Calculated properties

Q: What does r2SCAN meta-GGA give for orthorhombic Pmc2₁ MgZnO2 with Sb at 1.3×10²¹ cm⁻³ on 6.25% of Mg sites (ordered alloy, periodic array of neutral dopants, at the undoped r2SCAN lattice, a competing form, site symmetry m) (remark: not checked against measurements)?
A: The energy relative to the preferred form with site symmetry m is 0.11 eV, the mean bond distance between the antimony atom and its first neighbours is 2.240 Å, the minimum nearest-neighbor bond length d_min of Sb is 2.078 Å, the maximum nearest-neighbor (NN) distance d_max of Sb is 2.584 Å, the magnitude of the Sb off-centring from the lattice site is 0.27 Å and the net magnetic moment per dopant is 0.92 μB.